Simulation summary

silicon (Si), complex of Au on a lattice site and a H interstitial defect, charge 0, spin 1, about Cs symmetry, nucleus: Si with 3 Si at 2.33 to 2.35 Å and 1 Au at 2.36 Å, 2.36 Å from the atom with the most spin by DD-PBE0 on HSE06 geometries (remark: the ground state is unsure) => spin-up minus spin-down electron count in the atom's Voronoi cell 0.108 electrons